formula & space group & functional & E$_{form}$ [eV/atom] \\
\hline
CdIr$_2$Ga$_2$ & P4/mbm & rMS-RPBEl & -0.26 \\